DFT results

Ir(111)-(2×2) with 0.25 ML of O in fcc sites, C atom (bonded to 3 H and C; one of 2 alike) of intact adsorbed acetylacetone (enol), coverage 0.98 per nm² / PBEsol ΔSCF on r2SCAN+rVV10 geometries (remark: its lab check passed, but had no case like this; a bond of the surface opens) / C 1s core-level binding energy relative to EF (calibrated against one experimental peak) 284.21 eV